Simulation summary

AM05 predicts that Lu<sub>4</sub>Sb<sub>3</sub>Se [Pmm2] has an electronic DOS in a window of about ±0.2 eV centered on the Fermi energy of 0.324 states/eV per atom.